First-principles data

compound & case & theory & remark & result \\
\hline
bare θ-TaN(0001), ending in Ta & surface Ta atom (bonded to 3 N, and to 2 O of the adsorbate; level with the adsorbate-free surface's top heavy atom) beside reacted hexafluoroacetylacetone (enol) (split into C5HF6O2 (on Ta) and H (on Ta)), coverage 1.12 per nm² & r²SCAN ΔSCF on r²SCAN+rVV10 geometries & its lab check passed, but had no case like this; the surface is metastable, as it has a lower form; its calibration, in a metal, may not carry over; other products may be lower & E$_{B}$(Ta 4f7/2) (E$_{F}$ = 0, calibrated to one experimental line) 23.33 eV \\
clean Ta(110) & surface Ta atom (bonded to 10 Ta, and to 2 O of the adsorbate; 0.1 Å above the adsorbate-free surface's top heavy atom; one of 2 alike) beside reacted O3 (split into 3 × O (on Ta)), coverage 0.81 per nm² & PBEsol ΔSCF on r²SCAN+rVV10 geometries & other products may be lower & E$_{B}$(Ta 4f7/2) (E$_{F}$ = 0, calibrated to one experimental line) 22.50 eV; Ta 4f7/2 core-level shift with respect to the substrate line 0.93 eV \\